At the r²SCAN+rVV10 level, chalcopyrite MgGeAs2(100) grown on cubic Cs2PtCl6(111) shows a work of separation of 0.364 J/m², a shortest distance across of 2.24 Å and an interface dipole of -0.412 eV.